Simulation summary

| Formula | Space group | System | Functional | Result |
|---|---|---|---|---|
| Mo2RuCu | P4mm, no. 99 | - | PBEsol | electronic DOS in a window of about ±0.2 eV centered on the Fermi energy 1.015 states/eV per atom; avg. Fermi velocity v_F 2.588 10⁵ m/s; G_H 63.05 GPa; Young's modulus (Voigt–Reuss–Hill average) 175.2 GPa; elastic stiffness c11 316.5 GPa; elastic stiffness c12 262.6 GPa |
| Pt2AuGa2 | P4/mbm, no. 127 | (100) facet, 7.4 Å film | r2SCAN+D3(BJ)-ATM | electronic DOS in a window of about ±0.2 eV centered on the Fermi energy 0.320 states/eV per atom |
| Nb3Ru4Al | P4/mmm, no. 123 | (110) facet, 10.8 Å film | PBEsol | electronic DOS in a window of about ±0.2 eV centered on the Fermi energy 0.747 states/eV per atom |
| Ni7As2Te | I4/mmm, no. 139 | (100) facet, 7.6 Å film | HSE06 | electronic DOS in a window of about ±0.2 eV centered on the Fermi energy 0.389 states/eV per atom |